## Ni5 V1 [F-43m], lattice parameters set to ZrNi5 values
DFT-PBEsol results
remark: without LO-TO splitting
highest zone-center phonon frequency: 419 cm-1

## As3 B3 Ga1 Sb1 [Cm]
DFT-r2SCAN results
density of states within about 0.2 eV of the Fermi level: 0.079 states/eV per atom

## Co2 Cs1 O4 Rb3 [Amm2]
DFT-r2SCAN results
net magnetic moment: 0.60 μB/atom

## Ca4 S5 Sr2 Te1 [C2]
DFT-r2SCAN results
mean electronic relative permittivity: 4.730
long-wavelength refractive index (mean over directions): 2.175

## Ag8 F6 S1 [R-3], biaxial ε∥ = +0.5%, (10-10) plane
PET-MAD-S 1.6 (machine-learned potential) results
volume: 16.1 Å³/atom

## Hf1 N2 O4 Ti1 Y2 [C2]
DFT-r2SCAN results
remark: doubtful: the cell and its end members may not have kept one structure
energy of mixing from YTiNO2 and YHfNO2 in the I212121 structure: 7.585 meV/atom

## Li1 Te2 Ti1 [P-3m1]
DFT-HSE06 results
formation energy: -1.04 eV/atom

## As7 B1 Ga5 In1 [R3m]
DFT-r2SCAN results
volume: 22.3 Å³/atom

## Fe6 In1 Si1 [P4/mmm]
PBEsol+SOC results
net magnetic moment: 1.41 μB/atom

## O2 Ti5 Zr1 [Imm2]
SevenNet-l3i5 (machine-learned potential) results
remark: doubtful: the cells may differ in a second way, such as a distortion that only some of them made, so their differences needn't come from the stated change
bulk modulus: 112 GPa

## CaCuO2 [P4/mmm]
DFT-PBEsol results
highest zone-centre vibration of the computed cell: 599.0 cm⁻¹

## Al1 Ga5 N2 P4 [P3m1], biaxial ε∥ = +0.8%, (11-20) plane
DFT-r2SCAN results
strain normal to the (11-20) plane: -0.585 %

## Cu1 Nb1 Rh1 Ru1 [Pmmm]
TM results
volume: 13.9 Å³/atom

## Mo2 Ni1 Ru3 [P-6m2], under +2.25% shear between [11-20] and [1-100]
HISS results
net magnetic moment: 0.15 μB/atom

## Ag2 Al1 [Cmmm]
SCAN+rVV10 results
remark: doubtful: it relaxed to a cell whose proportions differ from the given one's by over 8%
density of states within about 0.2 eV of the Fermi level: 0.207 states/eV per atom

## Al1 In2 N4 Sc1 [P2/m]
AM05 results
hole mass (harmonic mean over directions): 0.450 m_e

## Cd1 Cl6 Cs2 Sn1 [Fm-3m]
DFT-HSE06 results
volume: 32.2 Å³/atom

## RbSnAlF6 [P1]
DFT-HSE06 results
mean electron effective mass: 1.02 m_e

## RuRhAu2 [I-4m2]
DFT-r2SCAN results
lowest optical phonon at the zone centre (negative if imaginary): 125.5 cm⁻¹

## Br4 Na1 Tl3 [Cmmm], ε_[010] = +3%, uniaxial
DFT-PBEsol results
remark: without LO-TO splitting
highest zone-center phonon frequency: 118 cm-1

## Hf5 Nb1 Pd2 [I4/mmm]
DFT-PBEsol results
calculated band gap: 0.00 eV

## Au1 K1 Mg1 Se2 [P2/c]
PET-OMat-S+D3(BJ) (machine-learned potential) results
bulk modulus: 26 GPa

## Cl4 Fr2 I1 Na3 [Cm]
DFT-HSE06 results
formation energy: -1.84 eV/atom

## Mg1 Ni1 O2 [Pmmm], uniaxially strained by -4.5% along [001], zero transverse strain
DD-RSH-CAM results
net magnetic moment: 0.00 μB/atom